1. Co2NiGa in P4/mmm, at the lattice parameters of Pt2NiGa: DFT-LDA net magnetization 0.76 μ_B/atom
2. HfPt8 in I4/mmm: MACE-MPA-0 (machine-learned potential) (remark: without LO-TO splitting) highest optical phonon frequency at Γ 159 1/cm
3. CoPd7Si2 in I4/mmm: MACE-MPA-0 (machine-learned potential) second-order elastic constant C44 55.83 GPa, Poisson's ratio (Voigt–Reuss–Hill average) 0.330, longitudinal wave velocity of the polycrystalline aggregate 4.907 km/s, polycrystalline transverse sound velocity 2.473 km/s, θ_D from elastic constants 333.1 K
4. SnGePb6 in Pmm2, 0.5 GPa: DFT (PBEsol) near-Fermi-level density of states (DOS, window half-width ≈ 0.2 eV) 0.267 states/eV per atom
5. Hf2W7 in P-3m1, biaxially strained by -2% in the (0001) plane: PET-OMAD-S (machine-learned potential) V/N 16.2 A^3/atom
6. ScGeBiTe4, freestanding sheet, isotropic in-plane strain of +1.5%: GLLB-SC directionally averaged hole effective mass (harmonic mean) 0.602 m₀
7. Pb3ZrTiRuO9 in Amm2, (100) plane strained biaxially by +2.4%, remaining dimensions unchanged: WC net magnetization 0.13 μ_B/atom
8. In2Zr2Se3S3 in Pm: r2SCAN meta-GGA average of the 6 shortest interatomic distances from the In site 2.760 angstrom